Within DFT-HSE06, a near-interfacial V_Ge center in a GeO2-on-Ge(001) stack (0.9 Å into the Ge from interface 1, at a site bonded to 2 Ge + 2 O) (remark: one site in one model; one charge is only metastable; includes a wider rearrangement of the stack; not converged with the cell's size; this method missed its lab check) is found to have a thermodynamic charge-state transition energy (-2/-3) from the top of the germanium valence band of 0.91 eV, an energy from the -2/-3 defect level up to the conduction band minimum of germanium of -0.25 eV, a -2/-3 CTL referenced to the VBM of amorphous GeO2 of 4.46 eV and a thermodynamic transition level (-2/-3), energy below the conduction band minimum of amorphous GeO2 of 0.73 eV.

Within r2SCAN+rVV10//rev-vdW-DF2, AlCl2 adsorbed on the Al/Ru-terminated RuAl(110) surface (remark: the same calculation in rev-vdW-DF2 missed its lab check; the slab's lower magnetic state isn't used) is found to have a ΔE_f (vs. Al(s), HCl(g), H2(g)) of -4.13 eV.

Within r2SCAN+rVV10, the reaction AsH* → As* + H* (decomposition of an adsorbed fragment; the group's H moves to a surface Si atom that is two bonds from its site) bridging the two atoms of one dimer (Si and Si) on otherwise clean Si(001)-2×1 (2.36 nm² cell) (remark: this method missed its lab check on barriers; a spin crossing wasn't calculated; the path was followed in a higher electronic state) is found to have an E_a of 0.64 eV.

Within RPBE on r2SCAN geometries, Li diffusing by the vacancy mechanism in Ni2Al3 intermetallic (P-3m1) (substitutional on the Al site, paired with V_Al) (remark: not checked against measurements; the host rearranges differently round the pair and the lone vacancy; in the lowest pair an atom of Ni has filled the Al vacancy and left its own site empty) is found to have a solute–vacancy binding energy (positive = attractive) of 0.10 eV.